Calculated properties

r2SCAN+D3(BJ) gives HgAlSI (P3m1) a minimum optical phonon frequency ω_min at the Γ point (imaginary modes negative) of 20.59 cm^-1. DFT (r2SCAN) predicts that the calcium gallium aluminum sulfide CaGaAlS4 (P4/nbm) has a minimum optical phonon frequency ω_min at the Γ point (imaginary modes negative) of 84.44 cm^-1. DFT (PBEsol) predicts that NiCu3Ga2 intermetallic (P-3m1) has an average DOS within approximately ±0.2 eV of the Fermi level of 0.519 states/eV per atom, a shear modulus (VRH average) of 35.35 GPa, a Hill Young's modulus EH of 97.73 GPa, a c11 of 175.4 GPa, a c12 of 130.2 GPa and a c13 of 95.15 GPa. r2SCAN+D3(BJ) predicts that HfSnS2Te2 (P3m1) has an atomic volume of 26.7 Å3/atom. hybrid DFT (HSE06) predicts that Ag2HgGeTe3S (Cm) has a calculated Eg of 0.72 eV. DFT (r2SCAN) predicts that Mg2Zn3O5 (R3m) has a minimum optical phonon frequency ω_min at the Γ point (imaginary modes negative) of 63.55 cm^-1, a ⟨ε∞⟩ of 3.636 and a long-wavelength index of refraction (isotropic average) of 1.907. r2SCAN+rVV10 predicts that the lithium silver titanium selenide Li2Ag2TiSe4 (C222) has a harmonic average of the effective mass of holes over crystal directions of 0.637 m_e. DFT (r2SCAN) predicts that Li2PbCl4 (C2/m) has an ε(0) of 9.4. PET-OMAD-S (machine-learned potential) gives MgCdHgSe3 (P-4m2) a c44 of 20.13 GPa, a ν_VRH of 0.373, an aggregate compressional wave velocity VP of 3.399 km/s, a transverse acoustic velocity vT in polycrystalline form of 1.530 km/s and a θD from elastic constants of 169.8 K. hybrid DFT (HSE06) gives the yttrium rhenium gallium carbide YRe2Ga2C (P4/mmm) a K0 of 193 GPa. DFT (LDA) gives Ti2NiAu intermetallic (P4mm) a formation enthalpy of -0.41 eV/atom. MS0 gives the barium titanium niobium oxide BaTiNb2O8 (P-3m1) (remark: doubtful) a harmonic average of the effective mass of holes over crystal directions of 3.614 m_e. HSE06+D3(BJ) predicts that Hf2TiSSe5 (Cm) (at 3 GPa) has a calculated smallest direct gap of 0.279 eV. hybrid DFT (HSE06) gives Ca6AgAuSn4 intermetallic (I4/mmm) a formation enthalpy of -0.59 eV/atom. PET-OMat-S+D3(BJ) (machine-learned potential) gives the yttrium scandium nitride YScN2 (Pmmn) (+0.75% isotropic strain within the (001) plane) (remark: without LO-TO splitting) a maximum zone-center phonon frequency (no LO-TO splitting) of 576 cm^-1. DFT (r2SCAN) gives the hafnium gallium sulfide HfGaS (P4/nmm) a basal-plane resistivity due to electron-phonon scattering at 300 K of 16.09 μΩ·cm, a phonon-limited resistivity along the c axis at 300 K of 271.6 μΩ·cm, an e-ph coupling constant of 0.502 and a conduction-electron mean free path at 300 K of 8.449 nm.